First-principles data

Calculations on a Cu<sub>W</sub> center in scheelite strontium tungsten oxide (substituted fraction x = 1/8) with r2SCAN meta-GGA yield a M<sub>tot</sub> per cell of 5 Bohr magnetons and a largest single-site spin moment (m<sub>max</sub>) of 1.094 Bohr magnetons.
Calculations on a Cd<sub>Si</sub> center (site 2 of 2) in orthorhombic silicon(IV) oxide (No. 72) (16.7% Cd doping) with PBEsol+SOC yield a M<sub>tot</sub> per cell of 1.999 Bohr magnetons, a largest single-site spin moment (m<sub>max</sub>) of 0.493 Bohr magnetons and a largest orbital moment magnitude on any atom of 0.007 Bohr magnetons.
With r2SCAN meta-GGA, we obtain for a Na<sub>Zr</sub> center in tetragonal zirconium(IV) oxide (No. 137) (substituted fraction x = 1/8) a M<sub>tot</sub> per cell of 3 Bohr magnetons and a largest single-site spin moment (m<sub>max</sub>) of 0.294 Bohr magnetons.
With BEEF-vdW, we obtain for a Ni<sub>Cu</sub> center in hexagonal AuCuGa<sub>2</sub>O<sub>4</sub> (No. 187) (substituted fraction x = 1/4) a M<sub>tot</sub> per cell of 1.064 Bohr magnetons and a largest single-site spin moment (m<sub>max</sub>) of 0.765 Bohr magnetons.
With rSCAN, we obtain for a P<sub>Se</sub> center (site 1 of 3) in orthorhombic ordered Cd<sub>0.25</sub>Hg<sub>0.75</sub>Se (No. 31) (substituted fraction x = 1/16) (remark: doubtful) a M<sub>tot</sub> per cell of 0.048 Bohr magnetons and a largest single-site spin moment (m<sub>max</sub>) of 0.005 Bohr magnetons.
With r²SCAN+rVV10, we obtain for a neutral V<sub>Ti</sub> center (site 1 of 5) in monoclinic Ti<sub>5</sub>Pt<sub>4</sub>NiGe<sub>5</sub> (No. 8) (45-atom supercell) (remark: doubtful) a M<sub>tot</sub> per cell of 1.927 Bohr magnetons.
Calculations on a K<sub>Nb</sub> center in ilmenite-type lithium metaniobate (No. 148) (substituted fraction x = 1/8) with r2SCAN meta-GGA yield a M<sub>tot</sub> per cell of 2 Bohr magnetons and a largest single-site spin moment (m<sub>max</sub>) of 0.421 Bohr magnetons.
Calculations on monoclinic ScAg<sub>3</sub>As<sub>2</sub>O<sub>7</sub>N (No. 8) (two widely spaced dopants) with optPBE-vdW yield a M<sub>tot</sub> per cell of 2 Bohr magnetons and a largest single-site spin moment (m<sub>max</sub>) of 0.490 Bohr magnetons.
With DFT (PBEsol), we obtain for a Lu<sub>Zr</sub> center (site 1 of 2) in monoclinic Ba<sub>2</sub>Zr<sub>3</sub>O<sub>8</sub> (No. 12) (substituted fraction x = 1/6) a M<sub>tot</sub> per cell of 1 Bohr magnetons and a largest single-site spin moment (m<sub>max</sub>) of 0.118 Bohr magnetons.
With HSE06 hybrid DFT, we obtain for a neutral Al<sub>Ru</sub> center in trigonal RuRhCoAl (No. 156) (36-atom supercell) (remark: doubtful) a M<sub>tot</sub> per cell of 25.92 Bohr magnetons.
With r²SCAN+D4, we obtain for a neutral V<sub>As</sub> center in trigonal Na<sub>2</sub>ThAs<sub>2</sub> (No. 164) (45-atom supercell) (remark: doubtful) a M<sub>tot</sub> per cell of 0.072 Bohr magnetons and a largest single-site spin moment (m<sub>max</sub>) of 0.004 Bohr magnetons.
Calculations on a neutral Rh<sub>S</sub> center in rhombohedral NaRhS<sub>2</sub> (No. 166) (28-atom supercell) with DFT (PBEsol) yield a M<sub>tot</sub> per cell of 1 Bohr magnetons and a largest single-site spin moment (m<sub>max</sub>) of 0.547 Bohr magnetons.
With r²SCAN+rVV10, we obtain for a neutral V<sub>Pb</sub> center (site 4 of 4) in orthorhombic ordered PbS<sub>0.125</sub>Se<sub>0.875</sub> (No. 47) (32-atom supercell) (remark: doubtful: the moment doesn't fit the electron count, so bands are partly filled on this k-mesh) a M<sub>tot</sub> per cell of 0.638 Bohr magnetons and a largest single-site spin moment (m<sub>max</sub>) of 0.055 Bohr magnetons.
With DFT (PBEsol), we obtain for Cu substituting for Ti in karrooite (MgTi2O5) (Cmcm) (12.5% Cu) a M<sub>tot</sub> per cell of 1 Bohr magnetons and a largest single-site spin moment (m<sub>max</sub>) of 0.405 Bohr magnetons.
With r²SCAN+D3(BJ), we obtain for Zn substituting for N in AgBC4N4 (P-43m) (1 in 16) a M<sub>tot</sub> per cell of 1 Bohr magnetons and a largest single-site spin moment (m<sub>max</sub>) of 0.742 Bohr magnetons.
Calculations on a Bi<sub>Pt</sub> center (site 4 of 4) in a sheet of ordered PtS<sub>0.75</sub>Se<sub>1.25</sub> (8.33% Bi doping) with vdW-DF2 yield a M<sub>tot</sub> per cell of 1 Bohr magnetons and a largest single-site spin moment (m<sub>max</sub>) of 0.110 Bohr magnetons.